CrCu5 (Cmmm); PBEsol+SOC (remark: not the ground state); net magnetic moment μ: 0.63 μ_B/atom
Na2CdGeTe2Se2 (C2), same cell size and shape as Ag2CdGeTe2Se2; r2SCAN; mean distance to the closest neighbouring atom: 2.530 Å; ⟨d_NN⟩ (Na site, 4-fold coordination): 2.814 Å
tin(II) oxide (SnO) (Pmn2_1), +1% (001) biaxial strain; rVV10; energy relative to the unstrained structure: 0.664 meV/atom; mean in-plane stress (negative in compression): 0.523 GPa
TiAg2 (P6/mmm); LDA; Debye temperature from elastic wave velocities: 300.3 K
Ca2Au3Si (R-3m); MS2; V/N: 19.8 Å³/atom
Cu2Sn (P4/nmm); MS1; V/N: 15.3 Å³/atom
K2PbI4 (C2/m); PBEsol; total (electronic + ionic) dielectric constant: 11.3
ZrHf2Mo (P4/mmm), same cell size and shape as ZrTi2Mo; HSE06; D(E) averaged from about 0.2 eV below to about 0.2 eV above E_F: 1.094 states/eV per atom; ⟨v_F⟩: 4.596 10⁵ m/s